Simulation summary

Within DFT-LDA, Sc substituting for Y (site 1 of 3) in monoclinic Y2O3 (C2/m) (1 in 18) (remark: doubtful: it includes the strain energy of another functional's geometry) is found to have a substitution energy of 0.45 eV.